Simulation summary

Compound & Case & Method & Remark & In 1s binding energy shift in the initial-state approximation, relative to the In mean in the pristine film [eV] & ΔE$_B$(In 1s, initial state) with respect to the same site in the defect-free cell [eV] \\
\hline
underdense amorphous InGaZnO$_4$ of density 5.53 g/cm³ & In atom (bonded to 5 O; 2.62 Å from the defect) at interstitial H (charge +1; as a hydroxyl; nearest metals In at 2.6 Å, In at 2.6 Å, Ga at 2.8 Å, Zn at 3.1 Å and In at 3.1 Å) & r2SCAN meta-GGA & not checked against measurements; a learned potential made the glass; includes a lasting rearrangement of the glass; without the cell's charged background, about 0.2 eV higher per unit of positive charge; with the core hole its sign may differ & 0.37 & 0.02 \\